| compound | space group | lab value | functional | result |
|---|---|---|---|---|
| layered perovskite Rb2MgF4 | - | - | r²SCAN | crystallographic density D_x 3.98 g/cc; ΔE vs. competing phases -9 meV atom⁻¹; E_coh 4.33 eV atom⁻¹ |
| chalcopyrite AuInTe2 | - | - | r²SCAN+rVV10 | crystallographic density D_x 7.18 g/cc; ΔE vs. competing phases 40 meV atom⁻¹; E_coh 3.11 eV atom⁻¹; DOS at the Fermi level 0.00 per eV per atom |
| CsAgCl2 | Amm2, #38 | - | r²SCAN+rVV10 | crystallographic density D_x 4.50 g/cc; E_coh 3.10 eV atom⁻¹ |
| MnH2 | Fm-3m, #225 | - | r²SCAN | crystallographic density D_x 5.10 g/cc; ΔE vs. competing phases 13 meV atom⁻¹; E_coh 2.68 eV atom⁻¹; DOS at the Fermi level 0.37 per eV per atom |
| TlLuSe2 | R-3m | - | r²SCAN+rVV10 | crystallographic density D_x 8.14 g/cc; ΔE vs. competing phases -72 meV atom⁻¹; E_coh 4.63 eV atom⁻¹ |
| Cr3V2O10 | P21/c | - | r²SCAN+U | crystallographic density D_x 4.73 g/cc; ΔE vs. competing phases 38 meV atom⁻¹; DOS at the Fermi level 0.14 per eV per atom |
| Ba2SiP4 | I-42d, #122 | - | r²SCAN | crystallographic density D_x 3.88 g/cc; ΔE vs. competing phases -44 meV atom⁻¹; E_coh 4.14 eV atom⁻¹ |
| ZnCl2 | P42/nmc | density = 3.09 g/cm³ (β, calculated from lattice parameters); ZnCl2 (phase not stated): cohesive energy = 2.73 eV per atom (heats of formation) | r²SCAN | crystallographic density D_x 3.02 g/cc; ΔE vs. competing phases -746 meV atom⁻¹; E_coh 2.74 eV atom⁻¹ |
| hexagonal close-packed Ni | - | Ni (Fm-3m): cohesive energy = 4.46 eV per atom; Ni (fcc, Fm-3m): density = 8.9 g/cm³ (298 K) | r²SCAN | crystallographic density D_x 9.24 g/cc; E_coh 4.61 eV atom⁻¹; DOS at the Fermi level 1.534 per eV per atom |
| AgC2N3 | P3121, #152 | - | r²SCAN+rVV10 | crystallographic density D_x 3.60 g/cc; ΔE vs. competing phases 411 meV atom⁻¹; E_coh 5.11 eV atom⁻¹ |
| GaTa4Te4Se4 | F-43m, #216 | - | PBE | crystallographic density D_x 8.05 g/cc; ΔE vs. competing phases -15 meV atom⁻¹; E_coh 4.84 eV atom⁻¹; DOS at the Fermi level 0.87 per eV per atom |
| CuFeSeS | I212121, #24 | - | r²SCAN | crystallographic density D_x 4.91 g/cc; E_coh 3.96 eV atom⁻¹ |
| W3Tc | Pm-3n, #223 | - | PBE | crystallographic density D_x 16.97 g/cc; ΔE vs. competing phases 52 meV atom⁻¹; E_coh 7.97 eV atom⁻¹; DOS at the Fermi level 0.90 per eV per atom |
| AgFeF5 | C2/c, #15 | - | r²SCAN+U | crystallographic density D_x 4.35 g/cc; ΔE vs. competing phases 19 meV atom⁻¹ |
| K2PdI2Br4 | Imm2, #44 | - | r²SCAN | crystallographic density D_x 4.15 g/cc; ΔE vs. competing phases 34 meV atom⁻¹; E_coh 2.53 eV atom⁻¹ |
| SbPO4 | P21/m | density = 4.45 g/cm³ (X-ray density) | PBE | crystallographic density D_x 4.01 g/cc; ΔE vs. competing phases -115 meV atom⁻¹; E_coh 4.97 eV atom⁻¹ |
| Cs3Rb4PdP2 | Cmcm, #63 | - | r²SCAN | crystallographic density D_x 2.29 g/cc; E_coh 1.88 eV atom⁻¹; DOS at the Fermi level 0.497 per eV per atom |
| AgBi3Te2S3 | P3m1, #156 | - | PBE | crystallographic density D_x 6.98 g/cc; E_coh 2.92 eV atom⁻¹; DOS at the Fermi level 0.04 per eV per atom |
| La3V2N6 | I4/mmm | - | r²SCAN | crystallographic density D_x 6.58 g/cc; E_coh 6.07 eV atom⁻¹; DOS at the Fermi level 0.25 per eV per atom |
| LuY2O3Cl3 | Pmmn, #59 | - | r²SCAN+D4 | crystallographic density D_x 5.17 g/cc; ΔE vs. competing phases 45 meV atom⁻¹ |
| Na2Ga2O(BO3)2 | P312, #149 | - | r²SCAN | crystallographic density D_x 3.32 g/cc; E_coh 5.37 eV atom⁻¹ |
| NaFe(SeO4)2 | C2/m, #12 | - | PBE | crystallographic density D_x 3.50 g/cc; E_coh 3.95 eV atom⁻¹ |
| CsCuP2S6 | C2, #5 | - | r²SCAN+rVV10 | crystallographic density D_x 3.10 g/cc; ΔE vs. competing phases 46 meV atom⁻¹; E_coh 3.59 eV atom⁻¹ |
| BaReO3 | Pn-3, #201 | - | r²SCAN | crystallographic density D_x 8.62 g/cc; ΔE vs. competing phases 154 meV atom⁻¹; E_coh 5.82 eV atom⁻¹; DOS at the Fermi level 0.23 per eV per atom |